[GGA-PBEsol] ordered AlP₀.₈As₀.₂ in I4̄, (001) in-plane biaxial strain of -1%: electron effective mass = 0.31 mₑ